First-principles data

r2SCAN meta-GGA gives LuNiAl₂ (space group Cmcm) an rms vibrational amplitude of Al in the a direction at 298 K of 0.075 Å, an Al rms displacement from equilibrium along b, ⟨u_b²⟩^(1/2), at 298 K of 0.087 Å and a u_rms of Al along c at 298 K of 0.070 Å.

r2SCAN meta-GGA gives Pd₂NbAl (space group P4/mmm) a u_rms of Pd along c at 298 K of 0.077 Å, a r.m.s. amplitude of thermal vibration of Pd transverse to the c-axis at T = 298 K of 0.068 Å, a u_rms of Nb along c at 298 K of 0.062 Å, a r.m.s. amplitude of thermal vibration of Nb transverse to the c-axis at T = 298 K of 0.071 Å, a u_rms of Al along c at 298 K of 0.079 Å and a r.m.s. amplitude of thermal vibration of Al transverse to the c-axis at T = 298 K of 0.070 Å.

r2SCAN meta-GGA gives Al₅P₃S₃ (space group Pmm2) an rms vibrational amplitude of S in the a direction at 298 K of 0.107 Å, a S rms displacement from equilibrium along b, ⟨u_b²⟩^(1/2), at 298 K of 0.094 Å and a u_rms of S along c at 298 K of 0.096 Å.

r2SCAN meta-GGA gives TiCuGe (space group Pnma) an rms vibrational amplitude of Ge in the a direction at 298 K of 0.075 Å, a Ge rms displacement from equilibrium along b, ⟨u_b²⟩^(1/2), at 298 K of 0.068 Å and a u_rms of Ge along c at 298 K of 0.078 Å.

r2SCAN+U predicts that BaYCuFeO₅ (space group P4mm) has a u_rms of Ba along c at 298 K of 0.095 Å, a r.m.s. amplitude of thermal vibration of Ba transverse to the c-axis at T = 298 K of 0.079 Å, a u_rms of Y along c at 298 K of 0.076 Å, a r.m.s. amplitude of thermal vibration of Y transverse to the c-axis at T = 298 K of 0.066 Å, a u_rms of Cu along c at 298 K of 0.091 Å and a r.m.s. amplitude of thermal vibration of Cu transverse to the c-axis at T = 298 K of 0.059 Å.

r2SCAN meta-GGA predicts that Ba₂(BO₃)Br (space group P3̄m1) has a u_rms of Br along c at 298 K of 0.120 Å and a r.m.s. amplitude of thermal vibration of Br transverse to the c-axis at T = 298 K of 0.132 Å.

r2SCAN+U gives AlWO₄ (space group P2₁/c) an rms vibrational amplitude of O in the a direction at 298 K of 0.065 Å, an O rms displacement from equilibrium along b, ⟨u_b²⟩^(1/2), at 298 K of 0.068 Å and a u_rms of O along c at 298 K of 0.066 Å.

r2SCAN meta-GGA gives Sr₂VO₄Cl (space group Pbcm) an rms vibrational amplitude of Sr in the a direction at 298 K of 0.094 Å, a Sr rms displacement from equilibrium along b, ⟨u_b²⟩^(1/2), at 298 K of 0.085 Å, a u_rms of Sr along c at 298 K of 0.096 Å, an rms vibrational amplitude of V in the a direction at 298 K of 0.074 Å, a V rms displacement from equilibrium along b, ⟨u_b²⟩^(1/2), at 298 K of 0.074 Å and a u_rms of V along c at 298 K of 0.077 Å.

r2SCAN+rVV10 gives AgPb₄O₄Cl (space group P4/n) a u_rms of Ag along c at 298 K of 0.133 Å, a r.m.s. amplitude of thermal vibration of Ag transverse to the c-axis at T = 298 K of 0.140 Å, a u_rms of Pb along c at 298 K of 0.120 Å, a r.m.s. amplitude of thermal vibration of Pb transverse to the c-axis at T = 298 K of 0.118 Å, a u_rms of O along c at 298 K of 0.147 Å and a r.m.s. amplitude of thermal vibration of O transverse to the c-axis at T = 298 K of 0.134 Å.

r2SCAN meta-GGA gives BaIr₂B₂ (space group I4/mmm) a u_rms of Ba along c at 298 K of 0.082 Å, a r.m.s. amplitude of thermal vibration of Ba transverse to the c-axis at T = 298 K of 0.096 Å, a u_rms of Ir along c at 298 K of 0.077 Å, a r.m.s. amplitude of thermal vibration of Ir transverse to the c-axis at T = 298 K of 0.051 Å, a u_rms of B along c at 298 K of 0.099 Å and a r.m.s. amplitude of thermal vibration of B transverse to the c-axis at T = 298 K of 0.069 Å.

r2SCAN+rVV10 predicts that Ga₂TeSeS (space group Cc) has an rms vibrational amplitude of Ga in the a direction at 298 K of 0.110 Å, a Ga rms displacement from equilibrium along b, ⟨u_b²⟩^(1/2), at 298 K of 0.111 Å, a u_rms of Ga along c at 298 K of 0.110 Å, an rms vibrational amplitude of Te in the a direction at 298 K of 0.110 Å, a Te rms displacement from equilibrium along b, ⟨u_b²⟩^(1/2), at 298 K of 0.103 Å and a u_rms of Te along c at 298 K of 0.101 Å.

r2SCAN meta-GGA gives SrCu₂GeS₄ (space group P3₂21) a u_rms of S along c at 298 K of 0.096 Å and a r.m.s. amplitude of thermal vibration of S transverse to the c-axis at T = 298 K of 0.097 Å.